Computed values

Q: What does DFT (PBEsol) give for the band of the O-H stretch of hydrogen-bonded OH bonded to Si (the highest in wavenumber of 3 such; one mode per cell) at the reacting site before the step O-H* + (O)2Hf(NEtMe)2* → (O)3Hf(NEtMe)* + HNEtMe (earlier: Hf(NEtMe)4 binds at O-H and loses NEtMe as HNEtMe, then the grafted group loses NEtMe as HNEtMe to another O-H) on amorphous SiO2 with 4.1 OH/nm² (1.5 nm² cell) (remark: one small patch, and a learned potential made the glass)?
A: The mean length of the bonds involved in the stretch is 0.986 Å.

Q: What does rev-vdW-DF2 give for the band of the symmetric N-H stretch of weakly hydrogen-bonded NH2 bonded to Si (one mode per cell) at the reacting site after the step N-H* + Ru(EtCp)(dmpd) → N-Ru(EtCp)* + Hdmpd (dmpd = 2,4-dimethylpentadienyl) on β-Si3N4(0001) with 6.0 NH2/nm² and 6.0 NH/nm² (1.5 nm² cell) (remark: the product may have lower forms)?
A: The mean length of the bonds involved in the stretch is 1.024 Å.

Task: estimate the DFT (PBEsol) result for the band of the Si-N stretch of NH bonded to Mo and Si (mixed with the Mo-N stretch of NH bonded to Mo and Si; the higher in wavenumber of 2 such; one mode per cell) at the reacting site after the step N-H* + MoO2Cl2 → N-MoO2Cl* + HCl on NH2/H-terminated Si(100)-(2×1) (one of each per dimer, all NH2 on the same side of the dimer row) (1.2 nm² cell) (remark: the product may have lower forms).
Answer: mean length of the bonds involved in the stretch 1.779 Å